Calculated properties

| Crystal | Space group | Theory | Remark | Result |
|---|---|---|---|---|
| hafnium oxysulfide | P213 | r2SCAN | - | Hf 5d PDOS per atom integrated over occupied states 2.0; centre of gravity of the occupied Hf 5d states with respect to the top of the valence band -3.72 eV; O 2p PDOS per atom integrated over occupied states 4.9; centre of gravity of the occupied O 2p states with respect to the top of the valence band -3.92 eV; S 3p PDOS per atom integrated over occupied states 4.7; centre of gravity of the occupied S 3p states with respect to the top of the valence band -1.79 eV |
| IrPdCuGa | F-43m | r2SCAN | - | imaginary part of the dielectric constant due to interband transitions at 0.5 eV 21; imaginary part of the dielectric constant due to interband transitions at 0.75 eV 34; imaginary part of the dielectric constant due to interband transitions at 1 eV 29; imaginary part of the dielectric constant due to interband transitions at 1.25 eV 25; imaginary part of the dielectric constant due to interband transitions at 1.5 eV 26; imaginary part of the dielectric constant due to interband transitions at 2 eV 18 |
| Ca6Ag5Bi | Immm | r2SCAN | metallic, and in good metals electrons carry most of the heat | B/G ratio 1.94; longitudinal sound velocity 3.60 km/s; transverse sound velocity 1.99 km/s; average speed of sound 2.22 km/s; Debye temperature 223 K; minimum lattice thermal conductivity κ_min 0.48 W/(m·K) |
| Mg2Pt4CuSi3 | P-4m2 | r2SCAN | - | unscreened plasma energy of the conduction electrons 4.30 eV; minimum Drude plasma frequency over polarization directions 3.42 eV; lowest volume plasmon energy Ep 18.81 eV; plasmonic FOM (−Re ε/Im ε) at 633 nm 0.61; total solar absorptance of an opaque surface 35 %; visible transmittance T_vis at a film thickness of 10 nm 28 % |
| Ca3Ni8Zn | R3m | r2SCAN | - | formation energy -0.11 eV atom⁻¹ |
| Zr2Rh5AlB2 | P4/mbm | r2SCAN | - | unscreened plasma energy of the conduction electrons 4.03 eV; minimum Drude plasma frequency over polarization directions 1.90 eV; lowest volume plasmon energy Ep 13.99 eV; total solar absorptance of an opaque surface 46 %; visible transmittance T_vis at a film thickness of 10 nm 25 %; bandwidth of hyperbolic dispersion 0.00 eV |
| PdAuSi | F-43m | r2SCAN | - | theoretical E_gap with SO coupling 0.00 eV |
| Rb2KGdCl6 | Fm-3m | r2SCAN+rVV10 | - | mean Bader charge on rubidium atoms 0.92 e; mean Bader charge on potassium atoms 0.83 e; mean Bader charge on gadolinium atoms 2.09 e; mean Bader charge on chlorine atoms -0.79 e |
| C14H10ClN3S | P-1 | r2SCAN+rVV10 | - | S 3p PDOS per atom integrated over occupied states 4.4; centre of gravity of the occupied S 3p states with respect to the top of the valence band -1.41 eV; Cl 3p PDOS per atom integrated over occupied states 5.1; centre of gravity of the occupied Cl 3p states with respect to the top of the valence band -3.53 eV |
| Rb2CaV3F12 | R-3m | r2SCAN+U | - | formation energy -3.34 eV atom⁻¹ |
| MgSi | Cmcm | r2SCAN | - | wavelength of the reflectance dip 670 nm; R_min at the reflectivity dip 35 % |
| MnSiTe3 | R-3 | r2SCAN+rVV10 | - | occupied Te 5p band center relative to the Fermi level -2.79 eV |